reaction TaF5* → TaF4* + F* on Al-terminated Al3Ta(110) precovered with 3.6 CH3CH(CH2)CH3 per nm², in-plane cell area 1.4 nm²
functional: rev-vdW-DF2
remark: the layer rearranges into a higher form than its reference, and a lower one may exist
stretched Ta-F bond length in the TS geometry (bond breaking): 2.40 Å
ν_imag of the transition state (magnitude, slab frozen): 61 cm⁻¹
net adsorbate charge at the transition state from Bader analysis: -1.94 e
ZPE(TS) − ZPE(reactant state): -0.02 eV